Computed values

HSE run on tetragonal CdSb2O4 in P4_2/mbc finished: calculated least direct gap = 3.74 eV
HSE run on triclinic In5SnSb3Te in P1 finished: calculated least direct gap = 0.31 eV
HSE run on A-site-ordered perovskite YCu3Cr4O12 finished: calculated least direct gap = 1.58 eV
HSE run on cinnabar-type mercury selenide in P3_221 finished: calculated least direct gap = 1.49 eV, calculated band gap with spin-orbit coupling = 1.40 eV; vs lab value: HgSe (F-43m): band gap 0.0 eV (zero-gap material)
HSE run on Cs2TiS3 in Cmcm finished: calculated least direct gap = 2.23 eV, calculated band gap with spin-orbit coupling = 2.23 eV
r²SCAN run on monoclinic Cs4RuO4 in C2/m finished: calculated least direct gap = 0.78 eV
HSE run on TlGaTe2 in I4/mcm finished: calculated least direct gap = 0.92 eV, calculated band gap with spin-orbit coupling = 0.72 eV; vs lab value: band gap 1.2 eV (indirect)
HSE run on Mg2ZnO3 in Cmc21 finished: calculated least direct gap = 4.31 eV
r²SCAN run on cubic MgPtBe4 in F-43m finished: calculated least direct gap = 0.73 eV
HSE run on monoclinic Cs2Ga3(As3O10)(AsO4)2 in C2/c finished: calculated least direct gap = 4.91 eV, calculated band gap with spin-orbit coupling = 4.83 eV
HSE06+D3 run on tetragonal Ag2InGaS4 in I-4 finished: calculated least direct gap = 1.93 eV, calculated band gap with spin-orbit coupling = 1.92 eV, density = 4.92 g/cm³, energy above competing phases = 0 meV/atom
HSE run on orthorhombic Hg2CdTeSe2 in Cmc2_1 finished: calculated least direct gap = 0.46 eV, calculated band gap with spin-orbit coupling = 0.29 eV
HSE run on Ca2CuZn2P3 in P63/mmc finished: calculated least direct gap = 1.24 eV, density = 4.01 g/cm³, energy above competing phases = -2 meV/atom
HSE run on CdAs4 in P41212 finished: calculated least direct gap = 0.93 eV, calculated band gap with spin-orbit coupling = 0.92 eV
HSE run on orthorhombic indium titanate in Pnma finished: calculated least direct gap = 3.71 eV
HSE run on Rb3BAs2 in C2/c finished: calculated least direct gap = 2.38 eV, calculated band gap with spin-orbit coupling = 1.96 eV